Calculated properties

## Rb<sub>2</sub>NaRhI<sub>4</sub>Br<sub>2</sub> (space group C2/m)
r2SCAN results
mean electronic relative permittivity: 3.651
long-wavelength refractive index (mean over directions): 1.911

## Mn<sub>5</sub>Ni (space group P-62m)
MACE-MPA-0 (machine-learned potential) results
energy of formation: 0.0 eV/atom

## Cd5Se2Te3 (space group R3m)
r2SCAN results
density: 5.617 g/cm³
mean distance to the nearest neighbour: 2.739 Å
lattice constant a: 4.520 Å
lattice constant c: 55.29 Å
mean distance from the Cd site to its 4 nearest neighbours: 2.769 Å

## Sr<sub>2</sub>Al<sub>3</sub> (space group Fdd2)
PET-OMAD-S (machine-learned potential) results
bulk modulus: 36 GPa